Crystal  Symmetry  Case  Method  κ_lat (a axis) [W/m-K]  b-direction phonon thermal conductivity kph [W/m-K]  κ_lat (c axis) [W/m-K]
LiCu2AsS4  I-42m  at 300 K  r²SCAN  4.7  4.7  5.0